DFT results

tetragonal Mo2RuCu (space group No. 99)
functional: HSE06
density of states within about 0.4 eV of the Fermi energy: 0.664 states/eV per atom

L10 CoPt (space group No. 123), manganese substitutional on platinum, 25% Mn
functional: r²SCAN
density of states within about 0.4 eV of the Fermi energy: 0.581 states/eV per atom
spin polarization around the Fermi energy: -52.90 %
net spin magnetization integrated over the cell: 13.3 μB
largest on-site spin moment: 3.930 μB